At the DFT-PBEsol level, a Mo vacancy in a stack of amorphous Al2O3 between Mo(110) electrodes with 6.2 more O per nm² (in the electrode's outer plane at interface 1, at a site bonded to 6 Mo + 3 O, 8.9×10¹³ per cm²) (remark: one site in one model; not checked against measurements) shows a formation energy at the electrode's Fermi level (against bcc Mo) of 1.43 eV.
At the LAK level, O interstitial in a stack of amorphous HfO2 between two TiN(001) electrodes (1.7 Å from the electrode's outer plane at interface 1, 8.6×10¹³ per cm²) (remark: one site in one model; the defect moves or rebonds away from this site; includes a wider rearrangement of the stack; not checked against measurements) shows a formation energy at the metal gate Fermi level, chemical potential from O2 molecules of -4.24 eV.
According to LAK, an O vacancy in an O-enriched stack of monoclinic HfO2(010) between Mo(110) electrodes, 5.6 extra O per nm² (1.7 Å from the electrode's outer plane at interface 2, at a site bonded to 2 Hf + 2 Mo, 9.4×10¹³ per cm²) (remark: one site in one model; not checked against measurements) has a formation energy at the metal gate Fermi level, chemical potential from O2 molecules of 4.38 eV, a scavenging energy for moving this site's O to an interstitial site inside the electrode (negative = favourable) of 3.72 eV and an energy to move O from this site to the nearer interface (negative if favorable) of 0.58 eV.
At the LAK level, Si_Al in an amorphous-Al2O3 stack with TiN(001) electrodes on both sides (3.0 Å from the electrode's outer plane at interface 1, at a site bonded to 4 O, 8.6×10¹³ per cm²) (remark: one site in one model; includes a wider rearrangement of the stack; not checked against measurements) shows a formation energy at the electrode's Fermi level (against Si and fcc Al) of 2.48 eV.
At the DFT-r2SCAN level, an O vacancy in a stack of orthorhombic Hf0.5Zr0.5O2 between TiN(111) electrodes (3.6 Å from the electrode's outer plane at interface 2, in the orthorhombic Hf0.5Zr0.5O2, at a site bonded to 2 Hf + 1 Zr, 6.3×10¹³ per cm²) (remark: one site in one model; not checked against measurements) shows a formation energy at the metal gate Fermi level, chemical potential from O2 molecules of 6.42 eV, a scavenging energy for moving this site's O to an interstitial site inside the electrode (negative = favourable) of 7.57 eV, a reaction energy for O scavenging from this site by an existing N vacancy in the electrode (negative = exothermic) of 1.56 eV and an energy to move O from this site to the nearer interface (negative if favorable) of 0.59 eV.
At the DFT-HSE06 level, Ti_Si in the Ru(0001)/a-SiO2/Ru(0001) stack with 1.1 excess O per nm² (2.6 Å from the electrode's outer plane at interface 1, at a site bonded to 4 O, 10.5×10¹³ per cm²) (remark: one site in one model; run without spin; a hybrid's energy for a metal is a doubtful reference; not checked against measurements) shows a formation energy at the electrode's Fermi level (against hcp Ti and Si) of -1.19 eV.
At the DFT-r2SCAN level, F interstitial in a stack of amorphous HfO2 between two Ti3AlC(001) electrodes (1.7 Å from the electrode's outer plane at interface 1, 7.2×10¹³ per cm²) (remark: one site in one model; far spins add noise; not checked against measurements) shows a formation energy at the metal gate Fermi level, chemical potential from F2 molecules of -4.49 eV.
At the LAK level, V_O in a monoclinic-HfO2(001) stack between TaC(001) electrodes (6.3 Å from the electrode's outer plane at interface 1, in the monoclinic HfO2, at a site bonded to 3 Hf, 7.5×10¹³ per cm²) (remark: one site in one model; not checked against measurements) shows a formation energy at the metal gate Fermi level, chemical potential from O2 molecules of 6.32 eV, a scavenging energy for moving this site's O to an interstitial site inside the electrode (negative = favourable) of 8.00 eV, a reaction energy for O scavenging from this site by an existing C vacancy in the electrode (negative = exothermic) of 3.67 eV and an energy to move O from this site to the nearer interface (negative if favorable) of 2.12 eV.
At the LAK level, O interstitial in a stack of amorphous Ta2O5 between two TiN(001) electrodes (1.9 Å from the electrode's outer plane at interface 2, 8.6×10¹³ per cm²) (remark: one site in one model; not checked against measurements) shows a formation energy at the metal gate Fermi level, chemical potential from O2 molecules of -2.89 eV.
According to DFT-HSE06, N at O's lattice site in an m-HfO2(001) stack between TaN(001) electrodes (8.9 Å from the electrode's outer plane at interface 1, in the monoclinic HfO2, at a site bonded to 3 Hf, 7.5×10¹³ per cm²) (remark: one site in one model; not checked against measurements) has an E_form (EF = electrode Fermi level, μ referenced to molecular N2 and O2) of 2.91 eV.
At the DFT-HSE06 level, interstitial H in a stack of amorphous HfO2 between W(110) electrodes with 6.2 more O per nm² (1.2 Å from the electrode's outer plane at interface 1, 8.8×10¹³ per cm²) (remark: one site in one model; not checked against measurements) shows a formation energy at the metal gate Fermi level, chemical potential from H2 molecules of -0.51 eV.
According to LAK, interstitial hydrogen in an orthorhombic-phase Hf0.5Zr0.5O2 stack with (001)-oriented tungsten top and bottom electrodes (8.1 Å from the electrode's outer plane at interface 1, in the orthorhombic Hf0.5Zr0.5O2, 7.5×10¹³ per cm²) (remark: one site in one model; only one void was searched; not checked against measurements) has a formation energy at the metal gate Fermi level, chemical potential from H2 molecules of 0.80 eV.